Relaxed structures from a DFT study of interstitial Ga at the perfect screw dislocation in Si (Fd-3m)

They can include metastable forms and reference structures, such as a clean host or a free molecule. Learned potentials proposed many of the starting structures, and made any amorphous part.

The defect in the dipole's cell (GaSi576, charge +1), relaxed in r2SCAN:
577
Lattice="20.3435 -18.8596 1.9249 19.8426 18.8596 -1.9245 0 0 15.3992" pbc="T T T"
Si 28.896 9.813 -0.965
Si 13.289 8.965 -0.685
Si 26.665 9.064 -0.743
Si 24.443 5.927 -0.559
Si 13.281 6.61 -0.628
Si 24.413 13.01 -0.577
Si 17.763 5.878 -0.468
Si 19.981 6.686 -0.464
Si 19.975 9.042 -0.495
Si 15.508 9.771 -0.546
Si 22.196 9.846 -0.543
Si 15.511 12.128 -0.501
Si 22.191 12.204 -0.481
Si 17.726 12.936 -0.431
Si 17.787 3.524 -0.335
Si 17.704 15.291 -0.287
Si 19.914 16.108 -0.275
Si 39.054 0.39 0.028
Si 19.847 18.46 -0.025
Si 32.559 0.348 0.101
Si 5.596 0.443 0.086
Si 24.653 -3.472 0.375
Si 13.501 -2.81 0.354
Si 5.486 2.788 0.361
Si 34.528 3.486 0.406
Si 26.893 -2.653 0.476
Si 32.301 2.682 0.531
Si 11.317 -3.701 0.641
Si 7.717 3.51 0.608
Si 11.308 -6.02 0.715
Si 7.711 5.885 0.702
Si 29.166 -6.677 0.838
Si 30.027 6.648 0.823
Si 30.022 9.013 0.908
Si 9.057 -6.687 1.04
Si 9.927 6.649 1.05
Si 9.932 9.012 0.974
Si 27.812 3.483 1.063
Si 27.809 5.862 1.079
Si 31.403 -5.988 1.223
Si 12.174 9.73 1.214
Si 25.549 9.85 1.218
Si 31.41 -3.646 1.344
Si 12.201 2.679 1.344
Si 14.409 5.846 1.344
Si 25.547 12.215 1.295
Si 6.761 -2.664 1.381
Si 16.632 6.647 1.434
Si 23.325 6.705 1.378
Si 16.628 9.003 1.395
Si 23.322 9.064 1.36
Si 18.848 9.809 1.431
Si 14.398 12.899 1.424
Si 4.543 -3.486 1.506
Si 25.59 2.769 1.46
Si 14.422 3.488 1.484
Si 21.104 5.907 1.464
Si 18.84 12.164 1.487
Si 21.057 12.971 1.469
Si 33.609 -2.817 1.592
Si 10.28 -0.548 1.601
Si 18.912 2.737 1.619
Si 21.124 3.551 1.585
Si 21.026 15.324 1.621
Si 25.684 0.421 1.727
Ga 29.281 -0.788 1.772
Si 23.455 -0.371 1.849
Si 16.773 -0.432 1.942
Si 2.195 0.42 1.917
Si 12.4 0.355 1.876
Si 18.977 0.387 1.883
Si 33.593 -0.476 1.991
Si 6.671 -0.339 2.033
Si 35.778 0.361 2.002
Si 19.159 -16.116 2.192
Si 21.371 -15.3 2.208
Si 21.29 -3.529 2.194
Si 16.827 -2.784 2.176
Si 23.506 -2.709 2.241
Si 21.353 -12.943 2.334
Si 19.097 -6.692 2.331
Si 21.318 -5.884 2.339
Si 14.616 -3.59 2.284
Si 35.663 2.711 2.283
Si 4.362 3.58 2.287
Si 16.89 -12.211 2.377
Si 23.573 -12.138 2.407
Si 16.882 -9.853 2.422
Si 23.575 -9.776 2.437
Si 19.104 -9.049 2.378
Si 14.63 -5.945 2.415
Si 14.666 -13.012 2.468
Si 25.804 -6.601 2.506
Si 10.152 -2.772 2.509
Si 12.414 -9.097 2.617
Si 25.799 -8.965 2.573
Si 12.416 -6.747 2.626
Si 28.045 -3.44 2.575
Si 31.163 3.479 2.573
Si 28.053 -5.839 2.69
Si 8.811 2.868 2.654
Si 31.151 5.847 2.692
Si 8.706 0.563 2.933
Si 28.897 9.818 2.884
Si 7.937 -5.867 3.031
Si 28.906 2.856 3.024
Si 11.06 5.847 3.043
Si 26.685 6.658 3.065
Si 26.676 9.032 3.093
Si 32.538 -6.789 3.151
Si 7.946 -3.497 3.155
Si 11.059 3.482 3.179
Si 13.287 6.624 3.236
Si 13.286 8.983 3.186
Si 30.292 -2.776 3.26
Si 24.452 5.915 3.286
Si 15.509 9.775 3.311
Si 22.194 9.839 3.3
Si 24.41 13.002 3.257
Si 24.465 3.558 3.395
Si 17.756 5.87 3.378
Si 19.976 6.679 3.38
Si 19.973 9.035 3.35
Si 15.506 12.131 3.361
Si 22.189 12.197 3.363
Si 17.722 12.94 3.427
Si 34.731 -3.607 3.501
Si 3.392 -2.715 3.49
Si 28.664 0.61 3.539
Si 15.56 2.698 3.463
Si 22.248 2.765 3.52
Si 17.776 3.514 3.507
Si 36.939 -2.786 3.589
Si 17.695 15.295 3.578
Si 19.905 16.11 3.586
Si 3.234 -0.375 3.834
Si 20.121 -0.402 3.811
Si 26.604 -0.373 3.837
Si 15.598 0.356 3.815
Si 22.324 0.415 3.756
Si 13.374 -0.46 3.922
Si 36.926 -0.435 3.862
Si 5.401 0.439 3.905
Si 39.115 0.389 3.877
Si 19.84 18.458 3.874
Si 32.516 0.371 3.967
Si 22.495 -16.089 4.108
Si 17.952 -3.567 4.113
Si 20.164 -2.751 4.086
Si 18.037 -15.338 4.152
Si 17.976 -5.922 4.248
Si 24.63 -3.497 4.237
Si 13.487 -2.804 4.202
Si 5.471 2.798 4.213
Si 18.014 -12.982 4.281
Si 24.69 -12.925 4.335
Si 20.234 -12.175 4.269
Si 20.225 -9.819 4.305
Si 22.447 -9.016 4.347
Si 15.757 -6.725 4.327
Si 22.438 -6.659 4.291
Si 34.535 3.497 4.268
Si 13.542 -12.242 4.438
Si 15.76 -9.082 4.362
Si 24.66 -5.854 4.391
Si 26.85 -2.687 4.389
Si 30.435 -0.559 4.441
Si 32.312 2.699 4.415
Si 26.913 -12.143 4.504
Si 13.54 -9.888 4.498
Si 26.915 -9.786 4.516
Si 11.266 -5.904 4.549
Si 11.256 -3.528 4.454
Si 7.657 3.689 4.494
Si 7.67 6.008 4.567
Si 29.155 -6.672 4.693
Si 30.019 6.656 4.679
Si 29.144 -9.036 4.761
Si 9.931 9.031 4.822
Si 30.023 9.018 4.755
Si 9.052 -6.675 4.894
Si 9.923 6.671 4.892
Si 31.407 -6.02 5.034
Si 27.782 3.558 5.048
Si 27.788 5.917 4.993
Si 25.541 9.853 5.044
Si 12.159 9.781 5.077
Si 25.537 12.213 5.133
Si 31.431 -3.697 5.176
Si 6.772 -2.694 5.199
Si 12.211 2.647 5.221
Si 14.412 5.825 5.194
Si 23.321 6.704 5.218
Si 16.632 8.997 5.245
Si 23.319 9.061 5.203
Si 4.551 -3.501 5.342
Si 25.559 2.79 5.343
Si 14.432 3.464 5.338
Si 21.1 5.906 5.306
Si 16.633 6.638 5.284
Si 18.853 9.805 5.279
Si 18.849 12.162 5.335
Si 14.383 12.917 5.28
Si 21.067 12.973 5.316
Si 33.613 -2.8 5.426
Si 21.116 3.551 5.425
Si 8.686 0.534 5.452
Si 18.905 2.737 5.46
Si 21.042 15.329 5.466
Si 6.568 -0.37 5.737
Si 16.782 -0.434 5.733
Si 18.975 0.385 5.691
Si 25.519 0.449 5.702
Si 23.345 -0.376 5.76
Si 33.677 -0.447 5.795
Si 2.2 0.417 5.829
Si 35.842 0.367 5.825
Si 12.294 0.322 5.868
Si 19.17 -16.12 6.04
Si 21.276 -3.535 6.05
Si 16.825 -2.783 6.013
Si 21.381 -15.309 6.056
Si 14.614 -3.592 6.126
Si 23.486 -2.716 6.101
Si 35.682 2.709 6.128
Si 4.358 3.576 6.145
Si 21.358 -12.954 6.184
Si 16.89 -12.207 6.229
Si 19.102 -9.049 6.231
Si 19.091 -6.694 6.185
Si 21.309 -5.888 6.193
Si 14.669 -13.007 6.329
Si 23.576 -12.152 6.258
Si 16.881 -9.851 6.274
Si 23.567 -9.797 6.287
Si 14.633 -5.946 6.255
Si 12.41 -9.086 6.44
Si 25.793 -9.017 6.42
Si 12.41 -6.729 6.427
Si 25.784 -6.657 6.356
Si 28.004 -3.524 6.431
Si 8.82 2.757 6.36
Si 31.127 3.484 6.434
Si 10.162 -2.883 6.5
Si 31.139 5.854 6.546
Si 28.012 -5.884 6.553
Si 28.892 9.821 6.732
Si 10.263 -0.577 6.777
Si 7.92 -5.865 6.885
Si 30.422 -0.635 6.861
Si 11.044 5.847 6.881
Si 26.637 6.754 6.915
Si 26.652 9.095 6.942
Si 32.503 -6.718 7.033
Si 7.915 -3.499 7.031
Si 30.242 -2.935 7.024
Si 28.894 2.777 6.967
Si 11.029 3.479 6.999
Si 13.288 8.966 7.015
Si 24.428 5.941 7.142
Si 13.281 6.61 7.071
Si 22.2 9.843 7.148
Si 24.417 13.007 7.109
Si 17.765 5.875 7.228
Si 19.983 6.683 7.229
Si 19.978 9.039 7.2
Si 15.508 9.772 7.154
Si 15.509 12.131 7.201
Si 22.195 12.202 7.214
Si 3.415 -2.716 7.33
Si 15.579 2.703 7.321
Si 24.429 3.589 7.257
Si 17.726 12.935 7.269
Si 34.699 -3.59 7.36
Si 36.911 -2.778 7.449
Si 22.219 2.775 7.374
Si 17.788 3.521 7.36
Si 17.702 15.29 7.414
Si 19.912 16.107 7.425
Si 22.209 0.424 7.628
Si 13.569 -0.452 7.734
Si 3.374 -0.374 7.697
Si 20.027 -0.403 7.675
Si 26.61 -0.387 7.655
Si 32.429 0.316 7.695
Si 15.735 0.362 7.651
Si 39.048 0.387 7.749
Si 19.844 18.458 7.687
Si 36.851 -0.432 7.751
Si 5.598 0.443 7.789
Si 20.144 -2.752 7.937
Si 28.715 0.568 7.877
Si 22.49 -16.088 7.971
Si 18.049 -15.333 7.999
Si 17.935 -3.566 7.963
Si 18.018 -12.98 8.129
Si 20.236 -12.176 8.116
Si 22.433 -6.664 8.142
Si 17.964 -5.92 8.1
Si 24.62 -3.508 8.085
Si 13.504 -2.809 8.051
Si 5.486 2.788 8.062
Si 34.526 3.479 8.102
Si 24.691 -12.928 8.196
Si 20.224 -9.822 8.155
Si 15.754 -9.079 8.213
Si 22.444 -9.019 8.196
Si 15.745 -6.723 8.179
Si 24.654 -5.865 8.236
Si 26.835 -2.699 8.232
Si 32.304 2.659 8.225
Si 13.529 -12.225 8.288
Si 13.526 -9.861 8.346
Si 11.319 -3.698 8.339
Si 7.718 3.51 8.308
Si 26.906 -12.13 8.405
Si 26.908 -9.78 8.397
Si 11.309 -6.017 8.413
Si 7.712 5.884 8.403
Si 29.146 -6.683 8.548
Si 30.015 6.679 8.528
Si 29.145 -9.044 8.622
Si 30.024 9.037 8.609
Si 9.057 -6.681 8.736
Si 9.928 6.647 8.748
Si 9.932 9.008 8.672
Si 27.728 3.714 8.832
Si 27.755 6.029 8.812
Si 31.358 -5.919 8.926
Si 12.168 9.748 8.903
Si 25.539 9.873 8.913
Si 12.203 2.68 9.043
Si 14.413 5.842 9.039
Si 25.544 12.23 8.991
Si 31.333 -3.548 9.062
Si 6.764 -2.665 9.078
Si 16.635 6.645 9.131
Si 23.313 6.72 9.079
Si 16.631 9.001 9.092
Si 23.317 9.075 9.06
Si 18.852 9.806 9.128
Si 14.387 12.91 9.118
Si 4.547 -3.489 9.198
Si 25.552 2.805 9.174
Si 14.425 3.485 9.181
Si 21.096 5.913 9.165
Si 18.845 12.161 9.184
Si 21.062 12.967 9.166
Si 33.562 -2.803 9.293
Si 10.286 -0.547 9.298
Si 18.903 2.739 9.32
Si 21.111 3.559 9.287
Si 21.03 15.321 9.317
Si 25.452 0.444 9.48
Si 16.755 -0.432 9.645
Si 23.295 -0.379 9.58
Si 2.193 0.418 9.624
Si 12.407 0.355 9.573
Si 18.95 0.39 9.592
Si 33.428 -0.469 9.665
Si 6.677 -0.34 9.732
Si 35.666 0.356 9.691
Si 19.16 -16.12 9.896
Si 21.371 -15.305 9.911
Si 21.267 -3.538 9.898
Si 16.827 -2.783 9.877
Si 23.473 -2.716 9.943
Si 21.349 -12.95 10.036
Si 19.087 -6.698 10.033
Si 21.305 -5.891 10.042
Si 14.616 -3.587 9.983
Si 35.656 2.707 9.978
Si 4.362 3.577 9.989
Si 16.886 -12.215 10.075
Si 23.567 -12.147 10.109
Si 16.878 -9.857 10.122
Si 23.564 -9.79 10.138
Si 19.099 -9.054 10.079
Si 14.632 -5.941 10.115
Si 14.662 -13.018 10.165
Si 25.782 -6.631 10.209
Si 10.156 -2.77 10.207
Si 31.151 3.497 10.245
Si 12.416 -9.084 10.317
Si 25.783 -8.985 10.276
Si 12.418 -6.737 10.325
Si 28.008 -3.509 10.277
Si 28.69 0.635 10.312
Si 28.017 -5.874 10.402
Si 8.812 2.868 10.354
Si 31.156 5.861 10.381
Si 8.712 0.562 10.632
Si 28.897 9.835 10.589
Si 7.938 -5.862 10.73
Si 28.879 2.921 10.667
Si 11.062 5.847 10.741
Si 32.521 -6.764 10.833
Si 26.645 6.758 10.789
Si 26.657 9.102 10.81
Si 7.949 -3.494 10.854
Si 11.061 3.481 10.879
Si 13.289 6.624 10.928
Si 13.289 8.983 10.87
Si 30.173 -2.733 10.973
Si 24.434 5.946 10.994
Si 15.511 9.777 11.004
Si 22.194 9.842 11.005
Si 15.508 12.134 11.049
Si 24.412 13 10.964
Si 24.438 3.591 11.1
Si 17.756 5.871 11.08
Si 19.974 6.681 11.085
Si 19.972 9.037 11.052
Si 22.19 12.198 11.065
Si 17.724 12.94 11.119
Si 34.717 -3.593 11.19
Si 3.397 -2.721 11.187
Si 15.56 2.699 11.165
Si 22.23 2.779 11.227
Si 17.775 3.516 11.212
Si 36.926 -2.782 11.282
Si 26.724 -0.32 11.339
Si 17.697 15.296 11.265
Si 19.907 16.109 11.279
Si 3.242 -0.38 11.532
Si 20.075 -0.399 11.534
Si 36.861 -0.431 11.544
Si 15.596 0.358 11.525
Si 22.255 0.429 11.488
Si 13.373 -0.457 11.626
Si 5.407 0.437 11.604
Si 39.072 0.388 11.57
Si 19.833 18.459 11.554
Si 32.33 0.341 11.707
Si 22.495 -16.091 11.811
Si 18.032 -15.343 11.85
Si 17.946 -3.567 11.818
Si 20.155 -2.749 11.792
Si 30.095 -0.446 11.77
Si 24.629 -3.475 11.931
Si 13.49 -2.8 11.903
Si 5.473 2.797 11.913
Si 18.009 -12.986 11.98
Si 24.689 -12.928 12.036
Si 20.23 -12.177 11.969
Si 20.223 -9.819 12.007
Si 22.446 -9.012 12.047
Si 15.756 -6.722 12.028
Si 22.44 -6.652 11.993
Si 17.974 -5.921 11.951
Si 26.845 -2.644 12.048
Si 34.524 3.491 11.952
Si 13.543 -12.232 12.131
Si 15.761 -9.078 12.062
Si 24.663 -5.84 12.089
Si 32.3 2.693 12.08
Si 26.913 -12.148 12.205
Si 13.543 -9.88 12.196
Si 26.915 -9.792 12.216
Si 11.258 -3.522 12.155
Si 7.658 3.687 12.194
Si 11.268 -5.896 12.25
Si 7.672 6.007 12.267
Si 29.157 -6.691 12.384
Si 30.03 6.665 12.371
Si 29.147 -9.048 12.463
Si 9.936 9.026 12.521
Si 30.028 9.026 12.453
Si 9.054 -6.663 12.596
Si 9.925 6.667 12.593
Si 31.401 -6.007 12.725
Si 27.774 3.623 12.663
Si 27.788 5.963 12.658
Si 31.422 -3.679 12.791
Si 12.168 9.768 12.765
Si 25.537 9.866 12.776
Si 6.773 -2.695 12.9
Si 12.211 2.648 12.922
Si 14.411 5.829 12.892
Si 23.316 6.712 12.932
Si 16.631 8.999 12.942
Si 23.315 9.069 12.913
Si 25.535 12.222 12.852
Si 4.552 -3.503 13.044
Si 25.577 2.812 13.014
Si 14.431 3.468 13.039
Si 21.097 5.911 13.016
Si 16.632 6.641 12.984
Si 18.851 9.808 12.98
Si 18.847 12.164 13.032
Si 14.391 12.911 12.972
Si 21.066 12.974 13.017
Si 33.6 -2.809 13.121
Si 21.114 3.556 13.137
Si 8.688 0.534 13.152
Si 18.904 2.74 13.168
Si 21.041 15.33 13.164
Si 25.616 0.46 13.269
Si 6.571 -0.371 13.436
Si 16.778 -0.431 13.45
Si 23.412 -0.358 13.414
Si 18.968 0.389 13.419
Si 33.589 -0.458 13.486
Si 2.197 0.416 13.518
Si 35.775 0.364 13.514
Si 12.293 0.324 13.572
Si 19.163 -16.121 13.739
Si 16.824 -2.78 13.719
Si 21.376 -15.31 13.756
Si 14.614 -3.59 13.829
Si 21.284 -3.525 13.752
Si 23.494 -2.696 13.793
Si 35.665 2.71 13.821
Si 4.358 3.577 13.843
Si 21.356 -12.954 13.883
Si 16.886 -12.209 13.927
Si 19.103 -9.046 13.931
Si 19.095 -6.69 13.886
Si 21.315 -5.88 13.893
Si 14.664 -13.011 14.021
Si 23.576 -12.15 13.958
Si 16.881 -9.851 13.974
Si 23.571 -9.792 13.986
Si 25.798 -6.646 14.048
Si 14.635 -5.943 13.956
Si 28.95 0.344 14.005
Si 12.414 -9.08 14.139
Si 25.799 -9.01 14.118
Si 12.412 -6.724 14.127
Si 28.045 -3.513 14.088
Si 8.821 2.756 14.061
Si 31.168 3.49 14.086
Si 28.031 -5.877 14.237
Si 10.162 -2.882 14.202
Si 31.154 5.856 14.238
Si 28.958 2.695 14.422
Si 10.262 -0.577 14.48
Si 7.92 -5.863 14.59
Si 11.043 5.847 14.583
Si 26.664 6.709 14.628
Si 32.519 -6.739 14.704
Si 7.915 -3.497 14.734
Si 30.314 -2.991 14.696
Si 11.029 3.479 14.7
Si 24.454 3.571 14.949
Si 34.715 -3.594 15.043
Si 3.415 -2.717 15.031
Si 15.578 2.706 15.024
Si 36.923 -2.78 15.138
Si 22.24 2.771 15.073
Si 30.548 -0.758 15.213
Si 26.865 -0.353 15.162
Si 22.295 0.421 15.318
Si 13.564 -0.452 15.441
Si 3.372 -0.374 15.39
Si 20.086 -0.398 15.375
Si 36.859 -0.431 15.417
Si 15.728 0.365 15.36
Si 20.154 -2.747 15.64
Si 22.49 -16.089 15.669
Si 18.038 -15.335 15.696
Si 17.943 -3.56 15.665
Si 18.016 -12.98 15.827
Si 20.236 -12.172 15.814
Si 22.452 -6.646 15.839
Si 17.969 -5.916 15.8
Si 24.692 -12.927 15.895
Si 20.231 -9.815 15.853
Si 15.758 -9.076 15.913
Si 22.454 -9.006 15.894
Si 15.749 -6.72 15.879
Si 24.681 -5.838 15.926
Si 13.538 -12.221 15.983
Si 13.53 -9.859 16.043
Si 26.907 -12.127 16.103
Si 26.913 -9.776 16.093
Si 29.149 -9.041 16.32
